compound & space group & case & functional & remark & E_vac − E_CBM [eV] \\
\hline
Tl2PtCl6 & Fm-3m, No. 225 & (111) surface plane, thickness t = 5.6 Å & HSE06 & - & 4.36 \\
Cs2PdH2 & Pnnm, No. 58 & (001) surface plane, thickness t = 8.1 Å & optB88-vdW & - & 1.76 \\
ZnTeMoO6 & P21212, No. 18 & nanosheet, 1 layer thick & TM & - & 4.59 \\
SrCuInSe3 & P21/m, No. 11 & (010) surface plane, thickness t = 4.0 Å & HISS+SOC & - & 3.18 \\
Bi3AsSe3 & P21/m, No. 11 & (010) surface plane, thickness t = 4.2 Å & HSE12s & - & 4.27 \\
HBiSe2O6 & - & neutral O vacancy (site 5 of 6) in a sheet, 30-atom cell & HSE06 & doubtful & 2.21 \\
ScTeI & Pmmn, No. 59 & nanosheet, 2-layer & HISS & - & 4.05 \\
ZrSnS4 & Imma, No. 74 & (110) surface plane, thickness t = 5.1 Å & HSE03 & - & 4.50 \\
B2S2O9 & C2, No. 5 & nanosheet, 2-layer & rVV10 & - & 3.08 \\
Cs5CuBi2 & R-3m, No. 166 & (11-20) surface plane, thickness t = 12.9 Å & PBEsol & - & 1.85 \\
MgBeZn2O4 & I-42m, No. 121 & (100) surface plane, thickness t = 4.4 Å & BEEF-vdW & - & 5.45 \\
Sr2CaI6 & C2/m, No. 12 & nanosheet, 2-layer & LDA & - & 3.12 \\
Cs2SeF4Cl2 & I4/m & (101) surface, 11.6 Å film & PBEsol & - & 2.94 \\
KLi2AsBr6 & R-3, No. 148 & (10-10) surface plane, thickness t = 7.7 Å & TASK & - & 4.73 \\
NiSb2O6 & P42/mnm & (100) surface, 7.0 Å film & HSE06 & - & 5.97 \\
ZnAl2Se4 & I-42m, No. 121 & (101) surface plane, thickness t = 14.6 Å & r2SCAN+D4 & - & 3.82 \\
Ba2CaS3 & Immm & (010) surface, 12.3 Å film & r²SCAN & - & 1.91 \\
BaBF5 & Pmn21, No. 31 & (100) surface plane, thickness t = 7.4 Å & PBEsol+D3 & - & 0.93 \\
Ga4P3Sb & Cm & (010) surface, 7.9 Å film & PBEsol & - & 4.15 \\
LaIrCoO6 & P312 & (11-20) surface, 5.0 Å film & HSE06 & doubtful & 4.88 \\
HgTlCl & - & thin (100)-oriented layer, thickness ≈ 9 Å, indices referred to the ordered cell, F substituted for the outermost Cl & PBEsol & - & 3.54 \\
ordered PbS0.6Te0.4 & R-3m, No. 166 & (010) surface plane, thickness t = 8.7 Å & HSE06 & - & 3.25 \\
Cd2In2O5 & R3m, No. 160 & (11-20) surface plane, thickness t = 3.5 Å & PBEsol & - & 4.91 \\
CuAlTe2 & Pm, No. 6 & nanosheet, 1 layer thick & TASK & - & 2.39 \\
LiBeAs & P63mc, No. 186 & (11-20) surface plane, thickness t = 5.8 Å & PBEsol+D3(BJ) & - & 3.74 \\
LiMgBN2 & I-4m2 & (100) surface, 11.3 Å film & r²SCAN & - & 2.04 \\
MgZrO3 & R-3, No. 148 & (11-20) surface plane, thickness t = 10.7 Å & r2SCAN+SOC & - & 2.55 \\
CsTlF2 & C2/m, No. 12 & (010) surface plane, thickness t = 8.3 Å & r2SCAN+D4 & - & 1.08 \\
Sb2SeTe2 & C2/m & sheet, 1 layer & r2SCAN+D3(BJ) & - & 4.48 \\
UO3 & P212121 & (100) surface, 13.0 Å film & N12 & - & 5.16 \\
Ca2LaBiO6 & R-3, No. 148 & (11-20) surface plane, thickness t = 6.0 Å & PBEsol & - & 4.32 \\
CsBeF3 & P212121, No. 19 & (100) surface plane, thickness t = 9.6 Å & r2SCAN-L & - & 0.46 \\